Calculated properties

r2SCAN meta-GGA predicts that an O vacancy defect in rutile titanium dioxide (charge state +2) has a Ti Bader charge (mean of 2 atoms, 2.2 Å from defect centre) of 2.27 e, a Bader charge of one Ti atom 2.3 Å from the defect center of 2.27 e, a Bader charge of one O atom 2.4 Å from the defect center of -1.20 e, an O Bader charge (mean of 8 atoms, 2.7 Å from defect centre) of -1.18 e, an O Bader charge (mean of 2 atoms, 2.9 Å from defect centre) of -1.16 e and an O Bader charge (mean of 2 atoms, 3.3 Å from defect centre) of -1.16 e. r2SCAN on r2SCAN+rVV10 geometries gives a surface Ti atom (bonded to H and 7 Si, and to C and Al of the adsorbate; 0.1 Å above the adsorbate-free surface's top heavy atom) beside intact adsorbed AlMe3 on bare C54-TiSi2(001) (coverage 0.64 per nm²) (remark: the thin slab distorts; the surface is metastable, as it has a lower form; a bond of the surface opens) an atoms-in-molecules (AIM) charge on Ti in the ground state of 1.27 e and a net Bader charge of the core-ionized titanium atom, core-hole charge included of 0.86 e. r2SCAN on r2SCAN+rVV10 geometries gives a surface Ti atom (bonded to 5 N, and to O of the adsorbate; 0.2 Å above the adsorbate-free surface's top heavy atom) beside the adsorbed product of the step MoO2Cl2 → MoO2Cl* + Cl* on clean (100) surface of TiN (surface coverage 0.86 nm⁻²) (remark: the product may have lower forms) an atoms-in-molecules (AIM) charge on Ti in the ground state of 1.95 e and a net Bader charge of the core-ionized titanium atom, core-hole charge included of 1.59 e. r2SCAN meta-GGA gives a Ti atom (bonded to 5 N at 2.05 to 2.13 Å and 1 O at 2.12 Å; bonded to the added O; 2.2 Å into the electrode from the electrode's outer plane) at O on N's site (in the electrode's outer plane) in a stack of MIM structure with a monoclinic HfO2(010) dielectric and TiN(001) electrodes (remark: one small model of the interface; the stack has a lower, rebuilt form) a titanium net charge from Bader partitioning of the ground-state density of 1.83 e.